Computed values

one HCl molecule on a free-standing h-BN monolayer with a pore of four hexagons fused like pyrene (16 atoms removed), each of the 10 pore-edge atoms saturated by one H, the relaxed defect's two sides differ, and one is called the upper, in its physisorption well on the upper side by r2SCAN+rVV10 -> intramolecular Cl–H distance 1.281 angstrom, maximum atomic displacement in the sheet 0.50 angstrom, total magnetic moment 0.00 Bohr magnetons